Simulation summary

r²SCAN+rVV10 run on BaMgS2 [P21/c] finished: m* of holes at 2° from the c-axis = 0.29 m₀, hole effective mass at 2 degrees from the direction perpendicular to the bc plane = 3.9 m₀, m_h* (∥ b) = 8.4 m₀
r²SCAN+rVV10 run on Mn2V3Te8 [C2/m] finished: ⟨V_Bader⟩(Mn) = 12.9 Å^3, ⟨V_Bader⟩(V) = 12.0 Å^3, ⟨V_Bader⟩(Te) = 34.4 Å^3
r2SCAN run on Nd2MgRuO6 [P2_1/c] finished: abs(C_Q) for Ru = 194 MHz, max. NQR freq. (Ru) = 55.2 MHz
r2SCAN run on Au3Sb2 [R-3m] finished: stiffness matrix element C11 = 133 GPa, stiffness matrix element C12 = 70.6 GPa, stiffness matrix element C13 = 91.2 GPa, stiffness matrix element C33 = 107 GPa, stiffness matrix element C44 = 50.2 GPa, stiffness matrix element C14 = -32.2 GPa
r²SCAN+U run on Ba2MnZrO6 [Fm-3m] finished: E above hull = 37 meV per atom, density = 6.50 g/cm3
r2SCAN run on YPSe [Pnma] finished: average volume per atom = 21.3 A^3/atom
r²SCAN+U+rVV10 shifted to the HSE06 gap run on FeClF6 [P2_1] finished: 589 nm refractive index along an indicatrix axis inclined at 29° to a = 1.53, index of refraction for b-polarized light (589 nm) = 1.71, n (λ = 589 nm, E at 45° to c) = 1.73
r²SCAN shifted to the HSE06 gap + SOC run on KTlBeCl4 [P2_1/m] finished: refractive index at 589 nm for light polarized almost perpendicular to the bc plane = 1.82, index of refraction for b-polarized light (589 nm) = 1.84, n (λ = 589 nm, E at 7° to c) = 1.85
r²SCAN+rVV10 run on NpTe2Br2 [C2/m] finished: E above hull = 113 meV per atom, crystal binding energy relative to isolated atoms = 3.76 eV per atom, density = 6.26 g/cm3, E_form (SOC) = -1.158 eV per atom
r2SCAN run on Ca2Rh5B4 [Fmmm] finished: plasma energy ħω_p = 3.45 eV, rms Fermi velocity ⟨v_F²⟩^(1/2) = 3.99 ×10⁵ m/s, ρ·λ = 18.9 ×10⁻¹⁶ Ω m², minimum unscreened plasma frequency = 3.08 eV, Drude plasma energy (maximum over directions) = 3.72 eV, resistivity × MFP along the best axis = 17.5 ×10⁻¹⁶ Ω m²
r2SCAN run on MgPd2Cu2 [C2/m] finished: magnesium electric field gradient (V_zz) = 0.86 ×10²¹ V/m², EFG asymmetry parameter η at the Mg site = 0.36, abs(C_Q) for Mg = 4.13 MHz, max. NQR freq. (Mg) = 1.21 MHz, palladium electric field gradient (V_zz) = -3.23 ×10²¹ V/m², EFG asymmetry parameter η at the Pd site = 0.70
r2SCAN run on Ta4GaP [P4/mcc] finished: abs(C_Q) for Ga = 29.5 MHz, max. NQR freq. (Ga) = 14.8 MHz, phosphorus electric field gradient (V_zz) = 6.69 ×10²¹ V/m², EFG asymmetry parameter η at the P site = 0.00
r²SCAN+rVV10 run on RbScGeSe3 [P2_1/m] finished: m_h* (∥ b) = 0.61 m₀, hole effective mass along [101] = 0.86 m₀
r²SCAN+rVV10 run on Ba(NH3)2(BH4)2 [Pnc2] finished: density = 1.84 g/cm3
r²SCAN+rVV10 run on Tl3Ce3ScS8 [R-3m] finished: average volume per atom = 28.1 A^3/atom
r2SCAN run on MgPd9Te2 [P4/mmm] finished: R(450 nm) = 60 %, R(550 nm) = 63 %, R(633 nm) = 65 %, R(650 nm) = 65 %
r2SCAN run on Rh5IrS8 [F-43m] finished: average volume per atom = 16.8 A^3/atom
r²SCAN+rVV10 run on RbZnScSe3 [Cmcm] finished: m_e* (DOS) = 1.9 m₀, N_c at 300 K = 6.7e+19 cm^-3, energy difference between the first and second conduction bands = 0.04 eV, hole effective mass m_p* = 0.56 m₀, hole DOS mass m_dh = 0.95 m₀, N_V (300 K) = 2.3e+19 cm^-3
r2SCAN run on NiCd [Fd-3m] finished: plasma energy ħω_p = 4.60 eV, rms Fermi velocity ⟨v_F²⟩^(1/2) = 4.54 ×10⁵ m/s, ρ·λ = 13.5 ×10⁻¹⁶ Ω m², degree of transport spin polarisation = 72 %
r2SCAN run on La2CoRhN [P4/mmm] finished: lanthanum electric field gradient (V_zz) = -25.7 ×10²¹ V/m², EFG asymmetry parameter η at the La site = 0.14, abs(C_Q) for La = 128 MHz, max. NQR freq. (La) = 27.4 MHz, cobalt electric field gradient (V_zz) = -11.4 ×10²¹ V/m², EFG asymmetry parameter η at the Co site = 0.00
r2SCAN run on MgAl2SnO6 [R3] finished: d_NN(Al–O) = 1.86 Å, d_NN(Sn–O) = 2.02 Å, d_NN(Mg–O) = 2.03 Å
GW (G₀W₀@r²SCAN) run on Ba3W2O9 [R-3c] finished: computed electronic band gap = 5.64 eV
r2SCAN run on Na3YbF7 [Cm] finished: d_NN(Yb–F) = 2.10 Å, d_NN(Na–F) = 2.26 Å
r2SCAN run on Ti2Rh9Zn [P4/mmm] finished: unscreened intraband plasma energy = 5.10 eV, lowest principal unscreened plasma frequency = 4.43 eV, lowest plasmon frequency = 9.73 eV, Q_LSP (−ε′/ε″) at 633 nm = 0.34, fraction of incident sunlight absorbed by an opaque specimen = 30 %, T_lum (film thickness 10 nm) = 13 %
r²SCAN shifted to the HSE06 gap run on RbK4Pu3O12 [Im-3m] finished: long-wavelength index of refraction = 2.07, high-frequency relative permittivity = 4.30, refractive index at 589 nm = 2.25, E_onset (direct absorption, α = 1/μm) = 2.51 eV, computed blueshift of the absorption onset from the bandgap = 0.29 eV, E_onset (direct absorption, α = 10/μm) = 2.75 eV
r2SCAN run on Y2GeO5 [Pnma] finished: m_h* (∥ b) = 1.6 m₀, hole mass parallel to the c-axis = 2.9 m₀
r²SCAN+rVV10 run on Pd3Te8 [R-3] finished: unscreened intraband plasma energy = 4.73 eV, lowest principal unscreened plasma frequency = 4.00 eV, Q_LSP (−ε′/ε″) at 633 nm = 0.32, fraction of incident sunlight absorbed by an opaque specimen = 33 %, T_lum (film thickness 10 nm) = 23 %, mean ε2 over 800–2500 nm (interband only, no Drude term) = 45
r2SCAN run on SrCaPd2Ga4 [Amm2] finished: d_NN(Pd–Ga) = 2.57 Å, d_NN(Ca–Pd) = 2.96 Å, d_NN(Sr–Pd) = 2.96 Å
r²SCAN+rVV10 run on Y3SeBr7 [P3m1] finished: energy separation between the two highest valence bands = 0.18 eV
r²SCAN+rVV10 run on GdBiO2I2 [P4mm] finished: E above hull = 12 meV per atom, crystal binding energy relative to isolated atoms = 4.61 eV per atom, density = 7.43 g/cm3, E_form (SOC) = -1.958 eV per atom
r2SCAN run on Sr3CuAu3 [C2/m] finished: density of states at the Fermi energy including spin-orbit interaction = 0.56 per eV per atom
r2SCAN run on Pd4Cu5As [C2/m] finished: formation enthalpy = -0.14 eV per atom